an adlayer of atomic I on Si/Ti-terminated Ti5Si3(0001), 1.44 nm² cell
functional: rev-vdW-DF2
remark: not checked against measurements
average formation energy per adsorbate with respect to I2 gas, 2.1 adsorbates/nm²: -2.97 eV
average formation energy per adsorbate with respect to I2 gas, 4.2 adsorbates/nm²: -2.10 eV
average formation energy per adsorbate with respect to I2 gas, 6.3 adsorbates/nm²: -1.75 eV
average formation energy per adsorbate with respect to I2 gas, 7.6 adsorbates/nm²: -1.50 eV
average formation energy per adsorbate with respect to I2 gas, 9.0 adsorbates/nm²: -1.22 eV

an adlayer of NH2 on Co/Si-terminated CoSi(100), 1.17 nm² cell
functional: r²SCAN+rVV10//rev-vdW-DF2
remark: not checked against measurements; the slab's lower magnetic state isn't used
ΔE_f per adsorbate at 6.8 nm^-2 vs. NH3(g) and H2(g), mean: -0.66 eV

acetylacetonate adsorbed on Rh(211), 1.07 nm² cell, acac: acetylacetonate
functional: RPBE//rev-vdW-DF2
remark: not checked against measurements
adsorbate formation energy, averaged over all adsorbates at 0.9/nm², with respect to CH4(g), H2O(g) and H2(g): 5.83 eV
adsorbate formation energy, averaged over all adsorbates at 1.9/nm², with respect to CH4(g), H2O(g) and H2(g): 6.05 eV
adsorbate formation energy, averaged over all adsorbates at 2.8/nm², with respect to CH4(g), H2O(g) and H2(g): 6.38 eV
adsorbate formation energy, averaged over all adsorbates at 3.7/nm², with respect to CH4(g), H2O(g) and H2(g): 6.85 eV
adsorbate formation energy, averaged over all adsorbates at 4.7/nm², with respect to CH4(g), H2O(g) and H2(g): 7.21 eV

BH adlayer on the Ru(0001) surface, supercell area of 1.02 nm²
functional: r²SCAN+rVV10//rev-vdW-DF2
remark: lies above a mixture of thinner and denser layers in rev-vdW-DF2
ΔE_f per adsorbate at 3.9 nm^-2 vs. BH3(g) and H2(g), mean: -2.09 eV
ΔE_f per adsorbate at 9.8 nm^-2 vs. BH3(g) and H2(g), mean: -2.04 eV

adlayer of Me-amd on Si-terminated CoSi2(111), 1.49 nm² cell, Me-amd: N,N'-dimethylacetamidinate
functional: RPBE//rev-vdW-DF2
remark: not checked against measurements
adsorbate formation energy, averaged over all adsorbates at 0.7/nm², with respect to CH4(g), NH3(g) and H2(g): 4.96 eV
adsorbate formation energy, averaged over all adsorbates at 1.3/nm², with respect to CH4(g), NH3(g) and H2(g): 5.24 eV
adsorbate formation energy, averaged over all adsorbates at 2.0/nm², with respect to CH4(g), NH3(g) and H2(g): 5.38 eV
adsorbate formation energy, averaged over all adsorbates at 2.7/nm², with respect to CH4(g), NH3(g) and H2(g): 5.55 eV
adsorbate formation energy, averaged over all adsorbates at 3.4/nm², with respect to CH4(g), NH3(g) and H2(g): 5.83 eV

adlayer of Cp on Si-terminated C54-TiSi2(111), supercell area of 1.82 nm²
functional: r²SCAN+rVV10//rev-vdW-DF2
remark: not checked against measurements
ΔE_f per adsorbate at 0.6 nm^-2 vs. CH4(g) and H2(g), mean: 6.18 eV
ΔE_f per adsorbate at 1.1 nm^-2 vs. CH4(g) and H2(g), mean: 6.19 eV
ΔE_f per adsorbate at 2.2 nm^-2 vs. CH4(g) and H2(g), mean: 6.21 eV
ΔE_f per adsorbate at 3.3 nm^-2 vs. CH4(g) and H2(g), mean: 6.39 eV
ΔE_f per adsorbate at 3.9 nm^-2 vs. CH4(g) and H2(g), mean: 6.45 eV
ΔE_f per adsorbate at 4.4 nm^-2 vs. CH4(g) and H2(g), mean: 6.56 eV

H adatoms on the Ni-terminated (100) surface of δ-Ni2Si (axes b < a < c), supercell area of 1.05 nm²
functional: optB88-vdW//rev-vdW-DF2
remark: not checked against measurements; the surface itself rearranges; at best metastable in rev-vdW-DF2
average formation energy per adsorbate with respect to H2 gas, 23.9 adsorbates/nm²: 0.16 eV

atomic N overlayer on the mixed Sc/Si termination of ScSi(010) (axis convention c < a < b), supercell area of 1.16 nm²
functional: RPBE//rev-vdW-DF2
remark: not checked against measurements; the surface itself rearranges; lies above a mixture of thinner and denser layers in rev-vdW-DF2
average formation energy per adsorbate with respect to N2 gas, 6.9 adsorbates/nm²: -0.74 eV
average formation energy per adsorbate with respect to N2 gas, 8.6 adsorbates/nm²: -0.78 eV

CH adlayer on the Ir(211) surface, supercell area of 1.09 nm²
functional: optB88-vdW//rev-vdW-DF2
ΔE_f per adsorbate at 12.8 nm^-2 vs. CH4(g) and H2(g), mean: 1.09 eV
ΔE_f per adsorbate at 14.6 nm^-2 vs. CH4(g) and H2(g), mean: 1.31 eV
ΔE_f per adsorbate at 16.4 nm^-2 vs. CH4(g) and H2(g), mean: 1.46 eV

adlayer of EtCp on Si-terminated NiSi2(111), supercell area of 1.15 nm²
functional: optB88-vdW//rev-vdW-DF2
remark: not checked against measurements
ΔE_f per adsorbate at 0.9 nm^-2 vs. CH4(g) and H2(g), mean: 6.12 eV
ΔE_f per adsorbate at 1.7 nm^-2 vs. CH4(g) and H2(g), mean: 6.10 eV
ΔE_f per adsorbate at 2.6 nm^-2 vs. CH4(g) and H2(g), mean: 6.04 eV
ΔE_f per adsorbate at 3.5 nm^-2 vs. CH4(g) and H2(g), mean: 6.19 eV
ΔE_f per adsorbate at 4.3 nm^-2 vs. CH4(g) and H2(g), mean: 6.43 eV
ΔE_f per adsorbate at 5.2 nm^-2 vs. CH4(g) and H2(g), mean: 6.84 eV

adlayer of WCp on Si-terminated tetragonal WSi2(112), supercell area of 1.66 nm²
functional: optB88-vdW//rev-vdW-DF2
remark: not checked against measurements
adlayer formation energy per adsorbate at 0.6/nm², with bulk W, gaseous CH4 and gaseous H2 as reference states: 3.89 eV
adlayer formation energy per adsorbate at 1.2/nm², with bulk W, gaseous CH4 and gaseous H2 as reference states: 3.89 eV
adlayer formation energy per adsorbate at 1.8/nm², with bulk W, gaseous CH4 and gaseous H2 as reference states: 3.87 eV
adlayer formation energy per adsorbate at 2.4/nm², with bulk W, gaseous CH4 and gaseous H2 as reference states: 3.87 eV
adlayer formation energy per adsorbate at 3.0/nm², with bulk W, gaseous CH4 and gaseous H2 as reference states: 4.13 eV
adlayer formation energy per adsorbate at 3.6/nm², with bulk W, gaseous CH4 and gaseous H2 as reference states: 4.37 eV

an adlayer of atomic O on Si-terminated PtSi(011) (axes b < a < c), 1.58 nm² cell
functional: rev-vdW-DF2
remark: not checked against measurements; the surface itself rearranges; lies above a mixture of thinner and denser layers in rev-vdW-DF2
average formation energy per adsorbate with respect to O2 gas, 2.5 adsorbates/nm²: -2.73 eV

adsorbate layer of SiCl on Mo5Si3(110) with Si termination, supercell area of 1.01 nm²
functional: r²SCAN+rVV10//rev-vdW-DF2
remark: not checked against measurements
adsorbate formation energy, averaged over all adsorbates at 8.0/nm², with respect to SiH4(g), HCl(g) and H2(g): -1.29 eV
adsorbate formation energy, averaged over all adsorbates at 9.0/nm², with respect to SiH4(g), HCl(g) and H2(g): -1.13 eV

SiF adlayer on the Mo(110) surface, supercell area of 1.12 nm²
functional: RPBE//rev-vdW-DF2
adsorbate formation energy, averaged over all adsorbates at 13.4/nm², with respect to HF(g), SiH4(g) and H2(g): -1.50 eV

adlayer of dmap on Ni/Si-terminated NiSi(111), 1.54 nm² cell, dmap: 1-dimethylamino-2-propoxide
functional: optB88-vdW//rev-vdW-DF2
remark: not checked against measurements; a forced packing, past saturation
average formation energy ΔE_form per adsorbed species at 4.5 adsorbates/nm², with gaseous CH4, H2O, NH3 and H2 as references: 3.39 eV

C adlayer on the Co(0001) surface, supercell area of 0.85 nm²
functional: optB88-vdW//rev-vdW-DF2
remark: not checked against measurements; the surface itself rearranges; may be far too high, as forms that rebuild the surface were set aside
ΔE_f per adsorbate at 11.8 nm^-2 vs. CH4(g) and H2(g), mean: 1.70 eV
ΔE_f per adsorbate at 14.1 nm^-2 vs. CH4(g) and H2(g), mean: 1.72 eV

adlayer of C atoms on Mo/Si-terminated t-MoSi2(110), supercell area of 1.25 nm²
functional: RPBE//rev-vdW-DF2
remark: not checked against measurements; lies above a mixture of thinner and denser layers in rev-vdW-DF2
ΔE_f per adsorbate at 4.8 nm^-2 vs. CH4(g) and H2(g), mean: 2.36 eV

adsorbed N(CH3)2 on the Al-terminated (001) surface of θ-CuAl2, supercell area of 1.46 nm²
functional: r²SCAN+rVV10//rev-vdW-DF2
remark: not checked against measurements; the surface itself rearranges
adsorbate formation energy, averaged over all adsorbates at 4.8/nm², with respect to CH4(g), NH3(g) and H2(g): 1.20 eV
adsorbate formation energy, averaged over all adsorbates at 5.5/nm², with respect to CH4(g), NH3(g) and H2(g): 1.35 eV

Cl overlayer of adatoms on Al-terminated Al3Ti(110), supercell area of 1.4 nm²
functional: optB88-vdW//rev-vdW-DF2
remark: not checked against measurements; lies above a mixture of thinner and denser layers in rev-vdW-DF2
average formation energy per adsorbate with respect to Cl2 gas, 5.7 adsorbates/nm²: -2.27 eV

NH adlayer on the N-terminated ε-TaN(10-11) surface, supercell area of 1.12 nm²
functional: rev-vdW-DF2
remark: not checked against measurements
ΔE_f per adsorbate at 0.9 nm^-2 vs. NH3(g) and H2(g), mean: -1.63 eV
ΔE_f per adsorbate at 3.6 nm^-2 vs. NH3(g) and H2(g), mean: -1.57 eV
ΔE_f per adsorbate at 4.5 nm^-2 vs. NH3(g) and H2(g), mean: -1.31 eV
ΔE_f per adsorbate at 7.1 nm^-2 vs. NH3(g) and H2(g), mean: -0.82 eV
ΔE_f per adsorbate at 8.0 nm^-2 vs. NH3(g) and H2(g), mean: -0.58 eV

O overlayer of adatoms on Si-terminated TaSi2(10-12), supercell area of 1.53 nm²
functional: r²SCAN+rVV10//rev-vdW-DF2
remark: not checked against measurements
average formation energy per adsorbate with respect to O2 gas, 0.7 adsorbates/nm²: -3.99 eV
average formation energy per adsorbate with respect to O2 gas, 2.0 adsorbates/nm²: -3.99 eV

an adlayer of SiH on W(110), 1.14 nm² cell
functional: optB88-vdW//rev-vdW-DF2
ΔE_f per adsorbate at 0.9 nm^-2 vs. SiH4(g) and H2(g), mean: -1.54 eV
ΔE_f per adsorbate at 2.6 nm^-2 vs. SiH4(g) and H2(g), mean: -1.57 eV
ΔE_f per adsorbate at 5.3 nm^-2 vs. SiH4(g) and H2(g), mean: -1.60 eV
ΔE_f per adsorbate at 7.9 nm^-2 vs. SiH4(g) and H2(g), mean: -1.54 eV
ΔE_f per adsorbate at 10.5 nm^-2 vs. SiH4(g) and H2(g), mean: -1.35 eV
ΔE_f per adsorbate at 12.3 nm^-2 vs. SiH4(g) and H2(g), mean: -1.11 eV

F adlayer on the Cu(111) surface, supercell area of 0.9 nm²
functional: r²SCAN+rVV10//rev-vdW-DF2
average formation energy per adsorbate with respect to F2 gas, 15.5 adsorbates/nm²: -2.68 eV
average formation energy per adsorbate with respect to F2 gas, 17.7 adsorbates/nm²: -2.48 eV

CH3O adlayer on the Pt(111) surface, supercell area of 1.29 nm²
functional: optB88-vdW//rev-vdW-DF2
adsorbate formation energy, averaged over all adsorbates at 0.8/nm², with respect to CH4(g), H2O(g) and H2(g): 1.51 eV
adsorbate formation energy, averaged over all adsorbates at 3.1/nm², with respect to CH4(g), H2O(g) and H2(g): 1.49 eV
adsorbate formation energy, averaged over all adsorbates at 4.7/nm², with respect to CH4(g), H2O(g) and H2(g): 1.49 eV
adsorbate formation energy, averaged over all adsorbates at 6.2/nm², with respect to CH4(g), H2O(g) and H2(g): 1.49 eV
adsorbate formation energy, averaged over all adsorbates at 7.8/nm², with respect to CH4(g), H2O(g) and H2(g): 1.56 eV
adsorbate formation energy, averaged over all adsorbates at 8.6/nm², with respect to CH4(g), H2O(g) and H2(g): 1.64 eV

an adlayer of N(CH3)2 on Al-terminated RuAl(100), 1.07 nm² cell
functional: r²SCAN+rVV10//rev-vdW-DF2
remark: not checked against measurements
adsorbate formation energy, averaged over all adsorbates at 6.5/nm², with respect to CH4(g), NH3(g) and H2(g): 1.92 eV

P adlayer on the mixed Al/Co-terminated CoAl(110) surface, supercell area of 0.91 nm²
functional: rev-vdW-DF2
remark: not checked against measurements
ΔE_f per adsorbate at 13.2 nm^-2 vs. PH3(g) and H2(g), mean: -1.03 eV
ΔE_f per adsorbate at 15.4 nm^-2 vs. PH3(g) and H2(g), mean: -0.91 eV
ΔE_f per adsorbate at 17.6 nm^-2 vs. PH3(g) and H2(g), mean: -0.83 eV

layer of Hf adatoms on the Hf/N-terminated (100) surface of HfN, supercell area of 1.03 nm²
functional: r²SCAN+rVV10//rev-vdW-DF2
remark: not checked against measurements; the program warned about an electronic state
ΔE_f per adsorbate at 1.0 nm^-2 vs. Hf(s), mean: 2.28 eV

adsorbate layer of Al(CH3) on Al3Ta(110) with Al termination, supercell area of 1.4 nm²
functional: rev-vdW-DF2
remark: not checked against measurements; at best metastable in rev-vdW-DF2
adlayer formation energy per adsorbate at 12.9/nm², with bulk Al, gaseous CH4 and gaseous H2 as reference states: 0.87 eV

adlayer of CN on Si-terminated IrSi(011) (axes b < a < c), supercell area of 1.57 nm²
functional: RPBE//rev-vdW-DF2
remark: not checked against measurements; the surface itself rearranges; lies above a mixture of thinner and denser layers in rev-vdW-DF2
adsorbate formation energy, averaged over all adsorbates at 8.9/nm², with respect to CH4(g), NH3(g) and H2(g): 3.18 eV

N adlayer on the mixed Al/Rh-terminated RhAl(110) surface, supercell area of 1.01 nm²
functional: optB88-vdW//rev-vdW-DF2
remark: not checked against measurements
average formation energy per adsorbate with respect to N2 gas, 1.0 adsorbates/nm²: -0.02 eV
average formation energy per adsorbate with respect to N2 gas, 4.0 adsorbates/nm²: 0.00 eV

P adlayer on the mixed Al/Ni-terminated NiAl(110) surface, supercell area of 0.94 nm²
functional: rev-vdW-DF2
remark: not checked against measurements
ΔE_f per adsorbate at 14.9 nm^-2 vs. PH3(g) and H2(g), mean: -0.53 eV
ΔE_f per adsorbate at 17.0 nm^-2 vs. PH3(g) and H2(g), mean: -0.48 eV